Calculated properties

[vdW-DF2] TaTi3V6W2 (#160) (remark: doubtful: it includes the strain energy of another functional's geometry): enthalpy of mixing ΔH_mix from the R-3m end members Ta2V3W and Ti2V3W = -0.015 meV/atom